compound & symmetry & method & ΔH$_f$ [eV/atom] \\
\hline
Pb3FeNb2O9 & P-3m1 & PBEsol & -1.88 \\